Computed values

Compound & Space group & Case & Functional & Remark & γ$_{surf}$ [J/m2] \\
\hline
CoAu8 & I4/mmm & (100) surface, 13.0 Å film & PET-OMat-S (machine-learned potential) & not the ground state & 0.92 \\
Ba$_5$Mg$_4$Ga & P4/mmm & (110) face, 8.8 Å thick film & PET-OMAD-S (machine-learned potential) & - & 0.33 \\
NiAl & P3m1 & (11$\bar{2}$0) face, 4.1 Å thick film & DFT (PBEsol) & - & 1.86 \\
HfTe$_4$ & P4/mcc & (110) face, 9.2 Å thick film & r2SCAN meta-GGA & - & 0.09 \\